First-principles data

Calculations on the (100) surface of Mg3MoN4 in C2/m (9.0 Å film) with TASK yield a conduction band minimum below the vacuum level of 1.6 eV.

With DFT-r2SCAN, we obtain for the (101) surface of CaY2As2 in P4/mbm (10.5 Å film) a conduction band minimum below the vacuum level of 3.0 eV.

Calculations on the (11-20) Bi2 Cs3 Rb3 surface in P3m1 (12.9 Å film) with DFT-PBEsol yield a conduction band minimum below the vacuum level of 2.2 eV.

Calculations on the (100) Ba1 Br3 Rb1 surface in Pmmn (9.8 Å film) with HSE12s yield a conduction band minimum below the vacuum level of 1.9 eV.

With HISS, we obtain for the (110) C1 F1 La1 N2 surface in P21/m (12.6 Å film) a conduction band minimum below the vacuum level of 1.7 eV.

Calculations on the (001) scheelite-type cesium pertechnetate surface (3.5 Å film) with HLE16 yield a conduction band minimum below the vacuum level of 5.6 eV.

Calculations on the (100) C2 Ge3 Si4 Sn1 surface in Imm2 (7.0 Å film) with DFT-r2SCAN yield a conduction band minimum below the vacuum level of 4.6 eV.

With DFT-PBEsol, we obtain for the (010) surface of K2PbSeTe in P21/m (13.5 Å film) a conduction band minimum below the vacuum level of 2.7 eV.

Calculations on the (10-11) surface of MgHfO3 in R-3 (17.5 Å film) with WC yield a conduction band minimum below the vacuum level of 2.3 eV.

With r²SCAN+rVV10, we obtain for the (110) Al1 Ga1 In2 S6 surface in C2/c (8.3 Å film) a conduction band minimum below the vacuum level of 4.4 eV.

Calculations on the (001) surface of CsBH4 in F-43m (14.4 Å film) with DFT-PBEsol yield a conduction band minimum below the vacuum level of 1.1 eV.

Calculations on the (11-20) Cd3 S1 Te2 surface in P3m1 (4.4 Å film) with WC yield a conduction band minimum below the vacuum level of 3.2 eV.

Calculations on the (001) Bi1 Li9 Sb2 surface in Immm (6.9 Å film) with DFT-HSE06 yield a conduction band minimum below the vacuum level of 3.3 eV.

With HSE03, we obtain for the (100) Ga1 In4 P5 surface in I-4 (9.1 Å film) a conduction band minimum below the vacuum level of 3.3 eV.

With r²SCAN+rVV10+SOC, we obtain for the (010) surface of GaAl2N3 in Cc (9.4 Å film) a conduction band minimum below the vacuum level of 3.2 eV.

With HSE12, we obtain for the (100) surface of YCuO3 in Pnma (6.2 Å film) a conduction band minimum below the vacuum level of 4.9 eV.

Calculations on the (10-10) surface of Ga3As2Sb in P31m (12.3 Å film) with DFT-r2SCAN yield a conduction band minimum below the vacuum level of 3.9 eV.

With DFT-PBEsol, we obtain for the (010) Cl1 H2 Lu1 O2 surface in P21/m (5.2 Å film) a conduction band minimum below the vacuum level of 2.8 eV.

Calculations on the (010) I1 K1 O3 surface in P21/m (12.7 Å film) with SCAN yield a conduction band minimum below the vacuum level of 2.7 eV.

With N12-SX, we obtain for the (100) Ge2 Se2 Sn1 Te1 surface in Cmc21 (8.7 Å film) a conduction band minimum below the vacuum level of 3.6 eV.

With PBEsol+D3(BJ), we obtain for the (11-20) Hg1 S3 Te2 Zn4 surface in R3m (8.1 Å film) a conduction band minimum below the vacuum level of 3.7 eV.

With DFT-r2SCAN, we obtain for the (010) Bi1 Sc1 Se3 surface in P21/m (3.9 Å film) a conduction band minimum below the vacuum level of 3.8 eV.

Calculations on the (10-10) surface of Cs2CaCdI6 in P-3m1 (14.3 Å film) with DFT-r2SCAN yield a conduction band minimum below the vacuum level of 2.8 eV.

Calculations on a two-dimensional structure of Bi1 Si1 Te3 in R-3 (1 layer) with sX-LDA yield a conduction band minimum below the vacuum level of 4.1 eV.

Calculations on the (001) cadmium diarsenide surface in P41212 (10.3 Å film) with DFT-PBEsol yield a conduction band minimum below the vacuum level of 3.6 eV.

Calculations on the (110) Ag1 Cl3 Mg1 surface in P21/m (13.1 Å film) with DFT-r2SCAN yield a conduction band minimum below the vacuum level of 3.7 eV.

With HISS, we obtain for a two-dimensional structure of Pt2 S10 Sn3 in C2/m (2 layers) a conduction band minimum below the vacuum level of 4.6 eV.

With r²SCAN+D3(BJ), we obtain for the (010) R-niobium pentoxide surface (9.6 Å film) a conduction band minimum below the vacuum level of 4.0 eV. Experiment gives Nb2O5 (phase not stated) an electron affinity of 4.33 eV.

Calculations on the (11-20) As1 In4 P3 surface in P3m1 (6.3 Å film) with DFT-HSE06 yield a conduction band minimum below the vacuum level of 4.0 eV.

With DFT-HSE06, we obtain for the (11-20) Co1 Cu1 H6 K2 surface in P-3m1 (11.1 Å film) a conduction band minimum below the vacuum level of 1.6 eV.

With DFT-PBEsol, we obtain for the (001) surface of marrite (AgPbAsS3) (10.8 Å film) a conduction band minimum below the vacuum level of 3.9 eV.

With AM05, we obtain for the (010) surface of GaTaO4 in Pna21 (13.9 Å film) a conduction band minimum below the vacuum level of 4.6 eV.